Fe2Co2NiPt3 (I4mm) by GGA-PBEsol -> theoretical density 14.45 g cm⁻³, mean nearest-neighbour distance 2.530 Å, cell length a 3.714 Å, lattice parameter c 14.56 Å, average distance from Ni to its 12 nearest neighbors 2.648 Å, average distance from Pt to its 12 nearest neighbors 2.655 Å
barium selenite (BaSeO3) (P21/m, No. 11) by PBE0@PBE -> calculated E_g (direct) 5.955 eV
ZrNbZn2 (Amm2, No. 38) by GGA-PBE -> formation energy -0.07 eV/atom
Ga5AlN6 (P31m, No. 157), carbon substitutional on nitrogen (C_N) (site 3 of 3), 16.7% C-doped by GGA-PBE -> cell length a 5.571 Å, lattice parameter c 5.278 Å, mean distance between the dopant and its 4 nearest neighbours 1.978 Å, relative change in volume per atom 2.174 %